[r2SCAN] TiNi4Zn2Ge (space group Immm): formation energy = -0.3 eV/atom
[r2SCAN] Pd2SnSb (space group Amm2) (remark: doubtful: it includes the strain energy of another functional's geometry): formation energy = -0.4 eV/atom
[rev-vdW-DF2] RuBi4I2 (space group I4/m): theoretical smallest direct gap = 0.394 eV
[HSE06] caesium hexafluorouranate(V) (CsUF6) (space group R-3): bulk modulus = 7 GPa
[HSE06] Sc4ZnAuAg6 (space group I4mm): volume = 19 Å³/atom
[RPA@r2SCAN] PtPd5 (space group P-62m) (remark: doubtful: it includes the strain energy of another functional's geometry): formation energy = 0.0 eV/atom
[PET-OMat-S (machine-learned potential)] AuAgS4 (space group P2/c), +1% biaxial strain in the (001) plane: energy relative to the unstrained cell = 0.702 meV/atom, mean in-plane stress, positive in tension = 0.519 GPa
[rev-vdW-DF2] CuZnGaO3 (space group P3m1): volume = 10 Å³/atom